* tetragonal KPd6Se2 (P4/mmm), (001) surface plane: r²SCAN E_surf 0.33 J m-2
* cubic V2MoRe (Fm-3m), (311) surface plane: r²SCAN E_surf 3.59 J m-2
* monoclinic Ca3ZnNi4(SO4)8 (C2/m), (20-3) surface plane: r2SCAN+U E_surf 0.55 J m-2
* ScInS3 (P-1), (001) surface: r2SCAN+rVV10 E_surf 0.15 J m-2
* tetragonal Nb7IrGa24 (P4/mmm), (001) surface plane: r²SCAN E_surf 1.20 J m-2
* β-AgVO3 (Cm), (60-1) surface: r²SCAN E_surf 0.47 J m-2
* monoclinic C6O2N4F6 (P21/c), (011) surface plane: r2SCAN+rVV10 E_surf 0.13 J m-2
* triclinic TaSbO4 (P-1), (001) surface plane: r²SCAN E_surf 0.65 J m-2
* monoclinic Ba15MgO4F24 (Cm), (20-3) surface plane: r²SCAN E_surf 0.38 J m-2
* Heusler CeCu2In, (110) surface plane: r²SCAN E_surf 1.16 J m-2
* Te2Se (P63mc), (0001) surface: r2SCAN+rVV10 E_surf 0.19 J m-2
* rhombohedral Ti3Ir3Al2 (R3m), (01-15) surface plane: r²SCAN E_surf 2.34 J m-2
* CsCu3O2 (P-3m1), (0001) surface: r2SCAN+rVV10 (remark: may be polar) E_surf 0.75 J m-2
* Ga2TeS2 (Cc), (201) surface: r2SCAN+rVV10 E_surf 0.40 J m-2
* orthorhombic Sr2Cr2F10·H2O (Cmce), (021) surface plane: r2SCAN+U E_surf 0.67 J m-2
* MgHg4Te5 (I-4), (210) surface: r²SCAN E_surf 0.19 J m-2
* monoclinic MgCd2Te3 (Cc), (010) surface plane, alternative termination: r2SCAN+rVV10 E_surf 0.42 J m-2
* orthorhombic Zr2Ni3 (Cmcm), (100) surface plane, treated as non-magnetic: r²SCAN E_surf 2.16 J m-2
* Li2BeGeO4 (I-4), (110) surface: r²SCAN E_surf 1.58 J m-2
* hexagonal Cu5Si (P-62m), (21-30) surface plane: r2SCAN+rVV10 E_surf 1.76 J m-2
* cubic LaPd3O4 (Pm-3n), (111) surface plane: r²SCAN E_surf 1.33 J m-2
* tetragonal MgInGaO4 (P4122), (001) surface plane: r²SCAN (remark: may be polar) E_surf 2.11 J m-2
* orthorhombic La5IrPb2 (Pbam), (201) surface plane: r2SCAN+rVV10 E_surf 0.92 J m-2
* monoclinic AgMnF4 (P21/c), (10-1) surface plane: r2SCAN+U E_surf 0.46 J m-2
* hexagonal LaMg2 (P-62m), (0001) surface plane: r2SCAN+rVV10 E_surf 0.92 J m-2
* tetragonal Ti4Nb3Al9 (P4/mmm), (100) surface plane: r²SCAN E_surf 2.00 J m-2
* BeAl2SiN4 (Pmn21), (110) surface: r²SCAN E_surf 2.15 J m-2
* ZnF2 (Pbcn), (111) surface: r2SCAN+rVV10 E_surf 0.78 J m-2
* Mo2Pd3 (I4/mmm), (001) surface: r²SCAN E_surf 1.49 J m-2
* tetragonal CdZnSn2As4 (I-4), (211) surface plane: r²SCAN E_surf 0.64 J m-2
* hexagonal SrRh3Ge2 (P6/mmm), (20-21) surface plane: r2SCAN+rVV10 E_surf 1.66 J m-2
* tetragonal Fe3Co4Si (I4/mmm), (114) surface plane: r²SCAN E_surf 2.51 J m-2